Computed values

gaseous La(OH)(OiPr)2⁻, doublet, anion of: hydroxodiisopropoxolanthanum by ωB97X-D3(BJ) → zero-point energy EZP 5.599 eV
gaseous Co(CF3)(CO)4⁻, doublet, anion of: tetracarbonyl(trifluoromethyl)cobalt by ωB97X-D3(BJ) → zero-point energy EZP 1.192 eV